Formula; Symmetry; Case; Functional; Remark; Result
MgGeBi₂; I4̄2d; -; r2SCAN; -; "lattice constant a 6.618 Å; lattice constant c 12.56 Å; density 6.214 g/cm³; mean distance to the nearest neighbour 2.786 Å"
ScZrGa; P4/nmm; -; SevenNet-l3i5 (machine-learned potential); doubtful: it relaxed to a cell whose proportions differ from the given one's by over 8%; "shear modulus (Hill average) 20.16 GPa; Young's modulus (Hill average) 55.60 GPa; elastic constant C11 99.34 GPa; elastic constant C12 63.17 GPa; elastic constant C13 70.43 GPa; elastic constant C33 83.26 GPa"
LaPdAg₂; R3m; with the lattice vectors of LaPdCu₂; optB88-vdW; -; "density of states within about 0.2 eV of the Fermi level 0.437 states/eV per atom; mean Fermi velocity 5.329 10⁵ m/s"
NaPS₂; C2/c; with the lattice vectors of NaAsS₂; N12; -; calculated band gap 0.92 eV
SiGe; P-3m1; -; LDA; -; energy relative to the zinc blende structure 12.74 meV/atom
TiMo₅; Cmmm; with the lattice vectors of VMo₅; HSE03; -; density of states within about 0.2 eV of the Fermi level 0.382 states/eV per atom
InGaAlVAs4; Pm; +0.8% uniaxial strain along [100]; r2SCAN; -; "longest distance from As to its first shell of neighbours 2.629 Å; mean transverse strain -0.210 %"
W₂S₃Te; P3m1; -2% uniaxial deformation along [112̄0]; r2SCAN+D3(BJ); -; "lattice constant a 3.244 Å; lattice constant c 12.88 Å; density 8.474 g/cm³; mean distance to the nearest neighbour 2.453 Å; shortest distance from S to its first shell of neighbours 2.395 Å; longest distance from S to its first shell of neighbours 2.430 Å"